First-principles data

* Al (space group Fm-3m), adsorbed atomic Cl on the (111) surface, unreconstructed, with the B step (close-packed, with a triangular microfacet), on the vicinal (332) surface with terraces 13.1 Å wide, one Cl per 8.5 Å of step, with Cl at the step, bonded to 2 Al of the step's edge: r²SCAN+rVV10 on rescaled PBEsol geometries (remark: not checked against measurements) E − E(most stable terrace site) -0.30 eV